Sn3C2Ge (Cm) | GGA-PBEsol | cell volume per atom: 19.4 Å³/atom
Sc2Te4Ti (Cmmm, No. 65) | r²SCAN | cell volume per atom: 28.0 Å³/atom
O9PbSr3Ti2 (P-3m1, No. 164) | CAM-B3LYP | cell volume per atom: 12.8 Å³/atom
GeHfO6Sn (P312, No. 149) | LAK | cell volume per atom: 11.3 Å³/atom